Computed values

compound; space group; case; method; remark; result
FrLuO2; P63/mmc; neutral Fr vacancy, 32-atom cell; mBJ; doubtful: the cell's symmetry or starting geometry may have kept it from a lower structure; "cell spin magnetic moment 1 μ_B; highest spin moment of any atom 0.079 μ_B"
CsLiCu2Br4; I222; neutral Cu monovacancy (VCu), 32-atom host supercell; r2SCAN+rVV10; doubtful; cell spin magnetic moment 1 μ_B